Calculated properties

Within HSE06 on r2SCAN+rVV10 geometries, polar orthorhombic (Pca21) HfO2 with N on 6.25% of the anion sites and compensating vacancies on 3.12% of the O sites (stress-free, Hf32O58N4 cell, uniform polarization reversal through the tetragonal structure) (remark: the tetragonal structure is distorted) is found to have a computed VBM–CBM gap (at the transition state) of 4.97 eV.

anatase TiO2 with 4 Ta for Ti and 1 Ti vacancy in 12 formula units (lowest arrangement found, stress-free, space group P1) was studied in HSE06 on r2SCAN+rVV10 geometries (remark: not checked against measurements), where its computed VBM–CBM gap equals 3.91 eV.

w-AlN:Sc with Sc at 12.5% of cation sites (stress-free, one quasi-random Al42Sc6N48 cell) was studied in DFT-HSE06 (remark: this method missed its lab check), where its computed VBM–CBM gap (counting any defect levels) equals 5.41 eV.

Within HSE06 on r2SCAN+rVV10 geometries, rock salt AlN with Hf on 6.25% of the cation sites and compensating vacancies on 2.08% of the cation sites (stress-free, one quasi-random Al44Hf3N48 cell) (remark: this method missed its lab check) is found to have a computed VBM–CBM gap (counting any defect levels) of 3.69 eV.

polar orthorhombic (Pca21) ZrO2 ((001) film at -3% biaxial strain) was studied in HSE06 on r2SCAN+rVV10 geometries (remark: not checked against measurements), where its computed VBM–CBM gap equals 5.42 eV.

wurtzite Ga0.75Sc0.25N with Y on 12.5% of the cation sites (stress-free, one quasi-random Ga30Sc12Y6N48 cell) was studied in DFT-HSE06 (remark: this method missed its lab check), where its computed VBM–CBM gap (counting any defect levels) equals 3.41 eV.

Within HSE06 on r2SCAN+rVV10 geometries, orthorhombic Pca2₁ Hf₀.₅Zr₀.₅O₂ (clamped to the polar phase's (111) plane at -2% biaxial strain, in its own lowest orientation, one quasi-random Hf16Zr16O64 cell) (remark: not checked against measurements) is found to have a computed VBM–CBM gap of 5.73 eV.

w-GaN:B with B at 16.7% of cation sites ((0001) film at -1% biaxial strain, one quasi-random Ga40B8N48 cell) was studied in DFT-PBEsol (remark: the same calculation in HSE06 missed its lab check), where its computed VBM–CBM gap (counting any defect levels) equals 2.35 eV.

Within r2SCAN+rVV10, the 180° domain wall on (010) in polar orthorhombic (Pca21) HfO₂ (with the tetragonal pattern kept and the polar layers in register, strained across the polar axis by 0% along a and -1.5% along b) (remark: not checked against measurements) is found to have a computed VBM–CBM gap (of a single domain, on the supercell's k-mesh) of 4.99 eV, a computed VBM–CBM gap (with the walls, on the supercell's k-mesh) of 4.88 eV, a valence-band offset relative to a single domain of 0.14 eV and a conduction-band edge shift relative to a single domain of 0.03 eV.

Within HSE06 on r2SCAN+rVV10 geometries, polar orthorhombic (Pca21) ZrO2 with La on 6.25% of the cation sites and Ta on 6.25% of the cation sites (stress-free, one quasi-random Zr28La2Ta2O64 cell, uniform polarization reversal through the tetragonal structure) is found to have a computed VBM–CBM gap (at the transition state) of 5.41 eV.

Within HSE06 on r2SCAN+rVV10 geometries, w-GaN:La with La at 33.3% of cation sites ((0001) film at +1% biaxial strain, one quasi-random Ga32La16N48 cell) (remark: this method missed its lab check) is found to have a computed VBM–CBM gap (counting any defect levels) of 2.27 eV.

Within DFT-r2SCAN, La-doped polar orthorhombic ZrO₂ (Pca2₁) with La on 6.25% of cation sites and charge-compensating vacancies on 1.56% of O sites ((111) film at -2% biaxial strain, one quasi-random Zr30La2O63 cell) (remark: not checked against measurements) is found to have a computed VBM–CBM gap (counting any defect levels) of 4.04 eV.

Within DFT (LDA), anatase TiO2 with 1 Ba for Ti and 1 O vacancy in 12 formula units (lowest arrangement found, stress-free, space group P1) (remark: not checked against measurements; the anatase cell is partly reconstructed) is found to have a computed VBM–CBM gap of 2.64 eV.

(La, P) co-doped rutile TiO₂ with 1 La and 1 P on Ti sites in 8 formula units (lowest arrangement found, stress-free, space group P1) was studied in r2SCAN+rVV10 (remark: not checked against measurements; the rutile cell is partly reconstructed), where its computed VBM–CBM gap equals 3.23 eV.

Within DFT-PBEsol, rock salt-type Ga₀.₇₅Sc₀.₂₅N:In (16.7% of cations) (stress-free, one quasi-random Ga28Sc12In8N48 cell) (remark: the same calculation in HSE06 missed its lab check) is found to have a computed VBM–CBM gap (counting any defect levels) of 1.20 eV.

Within HSE06 on r2SCAN+rVV10 geometries, polar orthorhombic (Pca21) Hf0.5Zr0.5O2 with Al on 6.25% of the cation sites, Si on 3.12% of the cation sites and compensating vacancies on 1.56% of the O sites (stress-free, one quasi-random Zr15Hf14Al2SiO63 cell, uniform polarization reversal with oxygen crossing the cation planes, through Pbcm) (remark: the polar phase is strongly distorted) is found to have a computed VBM–CBM gap (at the transition state) of 5.13 eV.